Calculated properties

VPtTe4 [P2/m], +2.25% shear strain between [100] and [010] by optB88-vdW => electronic density of states near the Fermi level (within about 0.2 eV) 0.615 states/eV per atom, spin polarization ratio near the Fermi energy 48.56 %, largest local magnetic moment (spin contribution) 1.843 μ_B
ordered MoSe0.5Te1.5 [No. 156] by rev-vdW-DF2 => E_form -0.27 eV/atom
Sn2OF2 [C2/m], +1.6% biaxial strain in the (100) plane, other dimensions held by rev-vdW-DF2 => calculated smallest valence-to-conduction band gap at the same k-point 2.680 eV
ordered Mg0.5Cd0.25Zn0.25O [No. 123] by r²SCAN (remark: doubtful) => hole effective mass (harmonic mean over directions) 0.652 m_e
ordered W1.5Mo1.5BP [No. 38], +1% (001) biaxial strain by PBEsol => maximum distance from W to its first-shell neighbors 3.102 angstrom, strain perpendicular to the (001) plane -0.757 %
Hf3Fe6Sn2C [No. 164], constrained to the Ti3Fe6Sn2C lattice by PBEsol => calculated band-gap energy 0.00 eV
LiCu2NiF7 [No. 15] by PBE+U => unit-cell edge length a 11.65 angstrom, cell length b 7.550 angstrom, cell parameter along the c axis 7.034 angstrom, interaxial angle β in the conventional cell 119.0 degrees
zinc-blende scandium nitride [No. 216] by PBEsol (remark: doubtful) => hole effective mass (harmonic mean over directions) 1.645 m_e